{"compound": "wurtzite BeO", "space_group": "P63mc", "system": "Ga on Be's site, charge -1, no free-carrier scattering, 1e20 defects/cm³", "method": "PBEsol (partly with r²SCAN force constants) + T-matrix and Boltzmann transport", "remark": "the same calculation in r2SCAN missed its lab check on dopants that give free carriers", "mean inverse phonon lifetime at 3 THz from the defect mass difference alone [ns⁻¹]": 4.3, "mean inverse phonon lifetime at 4 THz from the defect mass difference alone [ns⁻¹]": 26, "mean inverse phonon lifetime at 6 THz from the defect mass difference alone [ns⁻¹]": 360, "mean inverse phonon lifetime at 8 THz from the defect mass difference alone [ns⁻¹]": 92, "mean inverse phonon lifetime at 12 THz from the defect mass difference alone [ns⁻¹]": 56, "mean inverse phonon lifetime at 16 THz from the defect mass difference alone [ns⁻¹]": 74}
{"compound": "zinc-blende ZnTe", "system": "oxygen replacing tellurium, neutral, O relaxed off the site, 1e20 defects/cm³", "method": "r²SCAN + T-matrix and Boltzmann transport", "remark": "this method missed its lab check", "mean inverse phonon lifetime at 0.5 THz from the defect mass difference alone [ns⁻¹]": 0.063, "mean inverse phonon lifetime at 1 THz from the defect mass difference alone [ns⁻¹]": 1.1, "mean inverse phonon lifetime at 1.5 THz from the defect mass difference alone [ns⁻¹]": 8.1, "mean inverse phonon lifetime at 2 THz from the defect mass difference alone [ns⁻¹]": 31}